Crystal  Space group  Functional  Energy spacing of the two uppermost valence bands [eV]
trigonal Bi2Cl9Rb3  P321  r2SCAN+rVV10  0.94
trigonal Al2Bi2Cs2O7  P-3m1  r2SCAN  0.00
monoclinic C10H4N4S4  P21/c  r2SCAN+rVV10  0.06
NaAuO  I4/mmm  r2SCAN  0.17
tetragonal ordered Ba0.5Sr0.5CuSF  P4mm  r2SCAN  0.00
rhombohedral MgO6PtSc2  R-3  r2SCAN  0.57
BiMgO(AsO4)  P-1  r2SCAN  0.38
monoclinic AlGeO5Y  C2/c  r2SCAN  0.02
4H-Ge  P63/mmc  r2SCAN  0.00
tetragonal Br6Cs2SnSr  P4/mmm  r2SCAN+rVV10  2.14
trigonal Br6CdLiSc  P-31c  r2SCAN+rVV10  0.02
HfZrON2  I4mm  r2SCAN  1.33
Li2SrZrO4  I-42m  r2SCAN  0.05
orthorhombic Po4Ra3Sr  Cmmm  r2SCAN+rVV10  0.00
Cu2ZnSiSe3S  Cm  r2SCAN  0.00
triclinic C14H14Cl2HgN2O  P-1  r2SCAN+rVV10  0.30
triclinic Mg2O12Zr5  P-1  r2SCAN  0.00
monoclinic HfN3P  C2/c  r2SCAN  0.13
rhombohedral Cl6K2RbSb  R3  r2SCAN+rVV10  1.19
cubic ordered Ga0.25Al0.75Sb  P-43m  r2SCAN+rVV10  0.00
monoclinic C12H14Br2CdN2  P21/c  r2SCAN+rVV10  0.00
orthorhombic Cd2Se3Zn  Imm2  r2SCAN+rVV10  0.00
monoclinic ordered Cs1.5K0.5TlBr3  C2/m  r2SCAN+rVV10  0.01
Rb2NaGaAs2  Ibam  r2SCAN+rVV10  0.05
monoclinic CaGa4O7  C2/c  r2SCAN  0.23
Sr2ScTaO6  Fm-3m  r2SCAN  0.00
trigonal ClCs3I2  P-3m1  r2SCAN+rVV10  0.00
monoclinic Mg3O6W  P21/c  r2SCAN  0.05
orthorhombic Au2F8Sr  Pnnm  r2SCAN  0.00
tetragonal Bi4Cl2Ru  I4/m  r2SCAN+rVV10  0.14
monoclinic Br2I2Na2Sr  C2/m  r2SCAN+rVV10  0.07
tetragonal YNbO4  I41/a  r2SCAN  0.00